{"formula": "KSO4", "sg": "P-1", "xc": "PBEsol", "enthalpy of formation [eV per atom]": -1.56, "experiment": "formation enthalpy = -458.3 kcal/mol for K2S2O8 (triclinic)"}
{"formula": "AuAlSe2", "sg": "I-42d", "xc": "LDA", "enthalpy of formation [eV per atom]": -0.43}
{"formula": "PdPt3S4", "sg": "C2/m", "xc": "HSE06", "enthalpy of formation [eV per atom]": -0.19}
{"formula": "B2 TiAl", "sg": "Pm-3m", "xc": "LDA", "remark": "doubtful: it includes the strain energy of another functional's geometry", "enthalpy of formation [eV per atom]": -0.28, "experiment": "TiAl (P4/mmm): formation enthalpy = -75 kJ/mol"}
{"formula": "Rb2NbF4", "sg": "I4/mmm", "xc": "PET-MAD-S 1.6 (machine-learned potential)", "enthalpy of formation [eV per atom]": -2.54}
{"formula": "Cd4Be2STe5", "sg": "P3m1", "xc": "r2SCAN+D3(BJ)", "remark": "doubtful: it includes the strain energy of another functional's geometry", "enthalpy of formation [eV per atom]": -0.40}
{"formula": "Sr2Mg2Ag4Al3In", "sg": "Cm", "xc": "AM05", "remark": "doubtful: it includes the strain energy of another functional's geometry", "enthalpy of formation [eV per atom]": -0.22}
{"formula": "Mn2Fe3", "sg": "C2/m", "xc": "r2SCAN", "remark": "doubtful: the run may have ended in a false, metastable or unconverged electronic or spin state", "enthalpy of formation [eV per atom]": 0.25}